First-principles data

Formula	Case	Functional	Remark	Result
neutral Ge atom interacting with a neutral Bi atom in vacuum	zero of energy at infinitely separated atoms, lowest electronic state obtained	scalar-relativistic CCSD(T)	not checked against measurements; lacks spin-orbit coupling, which matters here	interaction energy at a separation of 1.8 Å 4.521 eV; interaction energy at a separation of 2 Å 0.051 eV; interaction energy at a separation of 2.2 Å -1.698 eV
an isolated pair of neutral Mn and Hf atoms	lowest electronic state found, relative to the separate atoms	scalar-relativistic Hartree-Fock	not checked against measurements; lacks spin-orbit coupling, which matters here	interaction energy at a separation of 1.6 Å 11.66 eV; interaction energy at a separation of 1.8 Å 6.514 eV; interaction energy at a separation of 2 Å 3.752 eV
neutral Sr atom interacting with a neutral Au atom in vacuum	zero of energy at infinitely separated atoms, lowest electronic state obtained	scalar-relativistic LDA	not checked against measurements	interaction energy at a separation of 0.35 Å 10152.4 eV; interaction energy at a separation of 0.4 Å 6995.3 eV; interaction energy at a separation of 0.45 Å 4913.4 eV; interaction energy at a separation of 0.5 Å 3486.3 eV; interaction energy at a separation of 0.6 Å 1875.6 eV; interaction energy at a separation of 0.7 Å 1090.6 eV
neutral Ar atom interacting with a neutral Ti atom in vacuum	zero of energy at infinitely separated atoms, lowest electronic state obtained	scalar-relativistic LDA	not checked against measurements	interaction energy at a separation of 0.2 Å 7667.5 eV; interaction energy at a separation of 0.25 Å 4919.0 eV; interaction energy at a separation of 0.3 Å 3241.4 eV; interaction energy at a separation of 0.35 Å 2216.1 eV; interaction energy at a separation of 0.4 Å 1571.6 eV; interaction energy at a separation of 0.45 Å 1142.9 eV
neutral N atom interacting with a neutral Xe atom in vacuum	zero of energy at infinitely separated atoms, lowest electronic state obtained	scalar-relativistic ωB97M-V	not checked against measurements	interaction energy at a separation of 0.2 Å 7025.3 eV; interaction energy at a separation of 0.25 Å 4340.4 eV; interaction energy at a separation of 0.3 Å 2862.4 eV; interaction energy at a separation of 0.35 Å 1997.3 eV; interaction energy at a separation of 0.4 Å 1446.0 eV; interaction energy at a separation of 0.45 Å 1063.5 eV
an isolated pair of neutral Nb and Re atoms	lowest electronic state found, relative to the separate atoms	scalar-relativistic ωB97M-V	not checked against measurements	interaction energy at a separation of 0.8 Å 622.0 eV; interaction energy at a separation of 0.9 Å 367.6 eV; interaction energy at a separation of 1 Å 218.1 eV
neutral Ru atom interacting with a neutral Tl atom in vacuum	zero of energy at infinitely separated atoms, lowest electronic state obtained	scalar-relativistic ωB97M-V	not checked against measurements	interaction energy at a separation of 0.4 Å 8027.9 eV; interaction energy at a separation of 0.45 Å 5597.5 eV; interaction energy at a separation of 0.5 Å 4014.4 eV; interaction energy at a separation of 0.6 Å 2217.4 eV; interaction energy at a separation of 0.7 Å 1284.0 eV; interaction energy at a separation of 0.8 Å 756.4 eV
neutral Al atom interacting with a neutral Ar atom in vacuum	zero of energy at infinitely separated atoms, lowest electronic state obtained	scalar-relativistic PBE0	not checked against measurements	interaction energy at a separation of 0.4 Å 1132.9 eV; interaction energy at a separation of 0.45 Å 825.9 eV; interaction energy at a separation of 0.5 Å 610.7 eV; interaction energy at a separation of 0.6 Å 355.9 eV; interaction energy at a separation of 0.7 Å 224.5 eV; interaction energy at a separation of 0.8 Å 151.3 eV
neutral P atom interacting with a neutral Ru atom in vacuum	zero of energy at infinitely separated atoms, lowest electronic state obtained	scalar-relativistic Hartree-Fock	not checked against measurements	interaction energy at a separation of 1.1 Å 65.47 eV; interaction energy at a separation of 1.2 Å 41.18 eV; interaction energy at a separation of 1.3 Å 25.89 eV; interaction energy at a separation of 1.4 Å 16.22 eV; interaction energy at a separation of 1.5 Å 10.02 eV; interaction energy at a separation of 1.6 Å 6.146 eV
an isolated pair of neutral I and Pt atoms	lowest electronic state found, relative to the separate atoms	scalar-relativistic LDA	not checked against measurements; lacks spin-orbit coupling, which matters here	interaction energy at a separation of 1.2 Å 132.7 eV; interaction energy at a separation of 1.3 Å 83.62 eV; interaction energy at a separation of 1.4 Å 51.81 eV; interaction energy at a separation of 1.5 Å 31.32 eV; interaction energy at a separation of 1.6 Å 18.03 eV; interaction energy at a separation of 1.8 Å 3.867 eV
neutral Xe atom interacting with a neutral Bi atom in vacuum	zero of energy at infinitely separated atoms, lowest electronic state obtained	scalar-relativistic r2SCAN	not checked against measurements; lacks spin-orbit coupling, which matters here	interaction energy at a separation of 1.2 Å 178.5 eV; interaction energy at a separation of 1.3 Å 122.8 eV; interaction energy at a separation of 1.4 Å 85.92 eV; interaction energy at a separation of 1.5 Å 60.85 eV; interaction energy at a separation of 1.6 Å 43.39 eV; interaction energy at a separation of 1.8 Å 22.27 eV
an isolated pair of neutral Zn and Se atoms	lowest electronic state found, relative to the separate atoms	scalar-relativistic LDA	not checked against measurements	interaction energy at a separation of 2 Å -1.861 eV; interaction energy at a separation of 2.2 Å -1.957 eV
an isolated pair of neutral Cl and Sc atoms	lowest electronic state found, relative to the separate atoms	scalar-relativistic Hartree-Fock	not checked against measurements	interaction energy at a separation of 1 Å 83.53 eV; interaction energy at a separation of 1.1 Å 57.33 eV; interaction energy at a separation of 1.2 Å 39.57 eV; interaction energy at a separation of 1.3 Å 26.42 eV; interaction energy at a separation of 1.4 Å 17.19 eV; interaction energy at a separation of 1.5 Å 10.60 eV
neutral Al atom interacting with a neutral Os atom in vacuum	zero of energy at infinitely separated atoms, lowest electronic state obtained	scalar-relativistic CCSD(T)	not checked against measurements; lacks spin-orbit coupling, which matters here	interaction energy at a separation of 1.5 Å 11.72 eV; interaction energy at a separation of 1.8 Å 0.766 eV; interaction energy at a separation of 2 Å -1.505 eV; interaction energy at a separation of 2.2 Å -2.369 eV
an isolated pair of neutral Na and Si atoms	lowest electronic state found, relative to the separate atoms	scalar-relativistic ωB97M-V	not checked against measurements	interaction energy at a separation of 2.4 Å -1.100 eV
neutral Ne atom interacting with a neutral Ir atom in vacuum	zero of energy at infinitely separated atoms, lowest electronic state obtained	scalar-relativistic r2SCAN	not checked against measurements	interaction energy at a separation of 0.6 Å 619.1 eV; interaction energy at a separation of 0.7 Å 354.5 eV; interaction energy at a separation of 0.8 Å 213.9 eV
neutral K atom interacting with a neutral Cd atom in vacuum	zero of energy at infinitely separated atoms, lowest electronic state obtained	scalar-relativistic PBE0	not checked against measurements	interaction energy at a separation of 0.6 Å 952.6 eV; interaction energy at a separation of 0.7 Å 557.6 eV; interaction energy at a separation of 0.8 Å 334.0 eV; interaction energy at a separation of 0.9 Å 209.7 eV; interaction energy at a separation of 1 Å 137.3 eV; interaction energy at a separation of 1.1 Å 92.71 eV
neutral Sc atom interacting with a neutral Ta atom in vacuum	zero of energy at infinitely separated atoms, lowest electronic state obtained	scalar-relativistic r2SCAN	not checked against measurements; lacks spin-orbit coupling, which matters here	interaction energy at a separation of 1 Å 133.0 eV; interaction energy at a separation of 1.1 Å 83.09 eV; interaction energy at a separation of 1.2 Å 52.14 eV; interaction energy at a separation of 1.3 Å 31.85 eV; interaction energy at a separation of 1.4 Å 18.65 eV; interaction energy at a separation of 1.5 Å 10.24 eV
an isolated pair of neutral Nb and In atoms	lowest electronic state found, relative to the separate atoms	scalar-relativistic r2SCAN	not checked against measurements	interaction energy at a separation of 0.35 Å 8049.9 eV; interaction energy at a separation of 0.4 Å 5533.7 eV; interaction energy at a separation of 0.45 Å 3935.5 eV; interaction energy at a separation of 0.5 Å 2900.5 eV; interaction energy at a separation of 0.6 Å 1672.6 eV; interaction energy at a separation of 0.7 Å 987.8 eV
neutral Fe atom interacting with a neutral Ba atom in vacuum	zero of energy at infinitely separated atoms, lowest electronic state obtained	scalar-relativistic LDA	not checked against measurements	interaction energy at a separation of 2.2 Å -2.264 eV
neutral Ar atom interacting with a neutral Rb atom in vacuum	zero of energy at infinitely separated atoms, lowest electronic state obtained	scalar-relativistic PBE0	not checked against measurements	interaction energy at a separation of 1.8 Å 10.55 eV; interaction energy at a separation of 2 Å 5.495 eV; interaction energy at a separation of 2.2 Å 2.812 eV; interaction energy at a separation of 2.4 Å 1.427 eV; interaction energy at a separation of 2.6 Å 0.727 eV; interaction energy at a separation of 2.8 Å 0.380 eV
neutral La atom interacting with a neutral Hg atom in vacuum	zero of energy at infinitely separated atoms, lowest electronic state obtained	scalar-relativistic MP2	not checked against measurements	interaction energy at a separation of 1 Å 362.0 eV; interaction energy at a separation of 1.1 Å 230.2 eV; interaction energy at a separation of 1.2 Å 149.2 eV; interaction energy at a separation of 1.3 Å 98.57 eV; interaction energy at a separation of 1.4 Å 66.20 eV; interaction energy at a separation of 1.5 Å 45.03 eV
neutral W atom interacting with a neutral Pb atom in vacuum	zero of energy at infinitely separated atoms, lowest electronic state obtained	scalar-relativistic r2SCAN	not checked against measurements; lacks spin-orbit coupling, which matters here	interaction energy at a separation of 1.2 Å 147.4 eV; interaction energy at a separation of 1.3 Å 97.51 eV; interaction energy at a separation of 1.4 Å 64.86 eV; interaction energy at a separation of 1.5 Å 42.84 eV; interaction energy at a separation of 1.6 Å 27.98 eV; interaction energy at a separation of 1.8 Å 11.08 eV
neutral Cs atom interacting with a neutral Ir atom in vacuum	zero of energy at infinitely separated atoms, lowest electronic state obtained	scalar-relativistic r2SCAN	not checked against measurements	interaction energy at a separation of 0.4 Å 8891.8 eV; interaction energy at a separation of 0.45 Å 6193.1 eV; interaction energy at a separation of 0.5 Å 4469.4 eV; interaction energy at a separation of 0.6 Å 2487.0 eV; interaction energy at a separation of 0.7 Å 1434.7 eV; interaction energy at a separation of 0.8 Å 858.1 eV